Computed values

r2SCAN with half a core hole run on amorphous InGaZnO4, O atom (of a hydroxyl; neighbours Zn at 2.00 Å (which has 4 O), In at 2.17 Å (5 O); H at 0.970 Å; 0.97 Å from the defect) at interstitial H (charge +1; as a hydroxyl; nearest metals Zn at 2.4 Å, Ga at 2.5 Å, In at 2.8 Å, In at 2.9 Å and Zn at 2.9 Å) (remark: such values missed their lab check; a learned potential made the glass; includes a lasting rearrangement of the glass) finished: ΔE_onset (O K-edge XAS, relative to the same atom without the defect) = 1.24 eV, O K-edge absorption centroid shift relative to the same atom without the defect = 0.74 eV